Computed values

NiSi (Pnma, no. 62), diffusion of interstitial Br, kick-out configuration with Br in place of Si at the energy minimum, transport along the fastest axis [010], HBr/H2 atmosphere with 1 bar of each gas, hypothetical dilute solution with no compound forming by r2SCAN + harmonic transition-state theory (remark: not checked against measurements; the small cell strains the interstitial, raising its energy; the small cell strains the saddle, raising its energy; one saddle of the network is mostly a move of host atoms, with an assumed prefactor; reaching this path from the most stable site may cost more) => log₁₀ of the permeability Φ (atoms m⁻¹ s⁻¹) at 100 °C -91.6, log₁₀ of the permeability Φ (atoms m⁻¹ s⁻¹) at 400 °C -43.4, log₁₀ of the permeability Φ (atoms m⁻¹ s⁻¹) at 800 °C -20.9
Au (Fm-3m, no. 225), diffusion of interstitial F, F2 pressure of 1 bar, dilute limit assumed, compound phases excluded by r2SCAN+rVV10 + harmonic transition-state theory on rescaled r2SCAN geometries and vibrations (remark: not checked against measurements) => log₁₀ of the permeability Φ (atoms m⁻¹ s⁻¹) at 100 °C 15.4, log₁₀ of the permeability Φ (atoms m⁻¹ s⁻¹) at 400 °C 16.8, log₁₀ of the permeability Φ (atoms m⁻¹ s⁻¹) at 800 °C 17.5
TiB2 (P6/mmm, no. 191), diffusion of interstitial N, ∥ [001] (fastest axis), P_N2 = 1 bar, hypothetical dilute solid solution with no compound formed by r2SCAN + harmonic transition-state theory (remark: not checked against measurements; one hop wasn't confirmed by a DFT saddle, so a barrier may be higher; reaching this path from the most stable site may cost more) => log₁₀ of the permeability Φ (atoms m⁻¹ s⁻¹) at 100 °C -50.7, log₁₀ of the permeability Φ (atoms m⁻¹ s⁻¹) at 400 °C -20.2, log₁₀ of the permeability Φ (atoms m⁻¹ s⁻¹) at 800 °C -6.1
VSi2 (P6_222, no. 180), diffusion of interstitial Br, Br on the Si site with that Si atom displaced, fastest direction, in the (001) plane, 1 bar Br2, dilute limit, no compound formation by r2SCAN + harmonic transition-state theory (remark: not checked against measurements; the lowest interstitial has a host atom off its site, which may take a high barrier to reach; in the undisturbed crystal it would dissolve less, bind to vacancies much more strongly and perhaps move faster; the small cell strains the saddle, raising its energy) => log₁₀ of the permeability Φ (atoms m⁻¹ s⁻¹) at 100 °C -115.3, log₁₀ of the permeability Φ (atoms m⁻¹ s⁻¹) at 400 °C -56.5, log₁₀ of the permeability Φ (atoms m⁻¹ s⁻¹) at 800 °C -29.1
NbSi2 (P6222), O migration by the interstitial mechanism, in the fastest direction, within the (001) plane, under 1 bar each of H2O and H2, as if the solution stayed dilute and no compound formed by RPBE + harmonic transition-state theory on rescaled r2SCAN geometries and vibrations (remark: not checked against measurements; reaching this path from the most stable site may cost more) => log₁₀ of the permeability Φ (atoms m⁻¹ s⁻¹) at 100 °C -17.4, log₁₀ of the permeability Φ (atoms m⁻¹ s⁻¹) at 400 °C -1.0, log₁₀ of the permeability Φ (atoms m⁻¹ s⁻¹) at 800 °C 7.0
PtAl2 (Fm-3m, no. 225), diffusion of interstitial Br, ground state Br on a Pt site with the Pt atom pushed out, 1 bar Br2, dilute limit, no compound formation by RPBE + harmonic transition-state theory on rescaled r2SCAN geometries and vibrations (remark: not checked against measurements; the lowest interstitial has a host atom off its site, which may take a high barrier to reach; in the undisturbed crystal it would dissolve less, bind to vacancies much more strongly and perhaps move faster; one saddle of the network is mostly a move of host atoms, with an assumed prefactor; reaching this path from the most stable site may cost more) => log₁₀ of the permeability Φ (atoms m⁻¹ s⁻¹) at 100 °C -32.4, log₁₀ of the permeability Φ (atoms m⁻¹ s⁻¹) at 400 °C -9.7, log₁₀ of the permeability Φ (atoms m⁻¹ s⁻¹) at 800 °C 0.9
RhAl (Pm-3m, no. 221), diffusion of interstitial S, P_H2S = P_H2 = 1 bar, hypothetical dilute solution with compound formation suppressed by r2SCAN + harmonic transition-state theory (remark: not checked against measurements; the small cell strains the interstitial, raising its energy; the small cell strains the saddle, raising its energy) => log₁₀ of the permeability Φ (atoms m⁻¹ s⁻¹) at 100 °C -68.3, log₁₀ of the permeability Φ (atoms m⁻¹ s⁻¹) at 400 °C -29.0, log₁₀ of the permeability Φ (atoms m⁻¹ s⁻¹) at 800 °C -10.7
IrO2 (P4_2/mnm, no. 136), diffusion of interstitial P, ∥ [001] (fastest axis), P_P2 = 1 bar, hypothetical dilute solid solution with no compound formed by r2SCAN + harmonic transition-state theory (remark: not checked against measurements; one saddle of the network is mostly a move of host atoms, with an assumed prefactor; reaching this path from the most stable site may cost more) => log₁₀ of the permeability Φ (atoms m⁻¹ s⁻¹) at 100 °C -26.0, log₁₀ of the permeability Φ (atoms m⁻¹ s⁻¹) at 400 °C -6.7, log₁₀ of the permeability Φ (atoms m⁻¹ s⁻¹) at 800 °C 2.3
RuTi (Pm-3m, no. 221), diffusion of interstitial N, N2 pressure of 1 bar, dilute limit assumed, compound phases excluded by r2SCAN+rVV10 + harmonic transition-state theory on rescaled r2SCAN geometries and vibrations (remark: not checked against measurements; beyond the dilute limit, so only a formal value) => log₁₀ of the permeability Φ (atoms m⁻¹ s⁻¹) at 100 °C -5.4
Ti (P6_3/mmc, no. 194), diffusion of interstitial N, along the fastest axis, which lies in the (001) plane, N2 pressure of 1 bar, dilute-solution approximation, ignoring compound phases by PBEsol + harmonic transition-state theory on rescaled r2SCAN geometries and vibrations (remark: the same calculation in r2SCAN missed its lab check on diffusivities; beyond the dilute limit, so only a formal value) => log₁₀ of the permeability Φ (atoms m⁻¹ s⁻¹) at 100 °C 42.7, log₁₀ of the permeability Φ (atoms m⁻¹ s⁻¹) at 400 °C 32.0, log₁₀ of the permeability Φ (atoms m⁻¹ s⁻¹) at 800 °C 27.1
HfN (Fm-3m, no. 225), diffusion of interstitial Cl, Cl replacing N at rest, the N atom kicked out, gas reference HCl and H2 at 1 bar each, dilute, no compounds formed by r2SCAN + harmonic transition-state theory (remark: not checked against measurements; the small cell strains the interstitial, raising its energy; the small cell strains the saddle, raising its energy) => log₁₀ of the permeability Φ (atoms m⁻¹ s⁻¹) at 100 °C -123.1, log₁₀ of the permeability Φ (atoms m⁻¹ s⁻¹) at 400 °C -60.7, log₁₀ of the permeability Φ (atoms m⁻¹ s⁻¹) at 800 °C -31.6
Ti2AlN (P6_3/mmc, no. 194), diffusion of interstitial B, in the (001) plane, along the fastest direction, B2H6 and H2 at 1 bar each, hypothetical dilute solid solution with no compound phases by PBEsol + harmonic transition-state theory on rescaled r2SCAN geometries and vibrations (remark: not checked against measurements) => log₁₀ of the permeability Φ (atoms m⁻¹ s⁻¹) at 100 °C 1.1